Simulation summary

AuCu3Sn4 (P-3m1), (10-10)-oriented surface, 7.2 Å thick layer by SevenNet-l3i5 (machine-learned potential) => surface energy 0.50 J m⁻²
rutile MoO2 (P42/mnm), (100) surface, 9.3 Å film by optB88-vdW => electron work function 4.91 eV [experiment: MoO2 (P21/c): work function = 5.9 eV (photoemission spectroscopy)]
Nb2WMo2 (C2/m) by PBEsol => unit cell dimension a 13.14 Å, lattice parameter b 4.489 Å, c-axis length 2.761 Å, crystal density 11.56 g/cm3, nearest-neighbor distance averaged over all atoms 2.719 Å, angle between the a and c axes of the conventional cell 98.07 degrees
S5SeSn3 (Cm), atomically thin sheet, layer count 2 by PBE+D3(BJ) (remark: doubtful) => VBM depth below vacuum 6.18 eV
AlCdInO4 (Imma), neutral vacancy on the cadmium sublattice (V_Cd), supercell size: 28 atoms by PBE => mean radial displacement of the defect's first coordination shell (positive outward) 0.090 Å, largest host-atom relaxation distance 0.164 Å
CuNiCo4S8 (F-43m) by MACE-MPA-0 (machine-learned potential) => alloy formation enthalpy from the Fd-3m parent compounds CuCo2S4 and NiCo2S4 8.750 meV/atom
Al4InSb5 (Imm2) by HSE06 => computed smallest valence-to-conduction band gap at the same k-point 1.570 eV
CdMgO3Zn (Cm) by PBEsol => K_0 119 GPa
CoGeNiSi3, (11-20) thin film, ~8 Å thick, outermost Co replaced by Pd by r²SCAN => DOS near E_F (about ±0.2 eV) 0.182 states/eV per atom
TaN (P63/mmc), (10-10) surface, 5.0 Å film by PBEsol => surface energy 2.39 J m⁻²
GaN3ScY (P3m1), neutral vacancy on the nitrogen sublattice (V_N) (next to 3 Sc and 3 Y), supercell size: 24 atoms by PBEsol => computed largest E_g near the Fermi energy 0.444 eV, computed E_gap (HOMO-LUMO) 0.000 eV
NbVN2 (P-6m2), (11-20) surface, 5.7 Å film by PBEsol => surface energy 2.77 J m⁻²